Simulation summary

At the B3LYP-D4/C-PCM with no outer waters level, [La(C<sub>3</sub>H<sub>2</sub>O<sub>4</sub>)(OH)(H<sub>2</sub>O)<sub>6</sub>] (solvent: water) (distorted dodecahedral, singlet, ligand bound by 1 carboxyl O; ligand, in any protonation state: malonate) shows a La–O(carboxyl) distance of 2.533 Å, a La–OH bond length of 2.409 Å, a r<sub>min</sub>(La–O<sub>water</sub>) of 2.644 Å and a maximum La–O distance to coordinated water of 2.849 Å.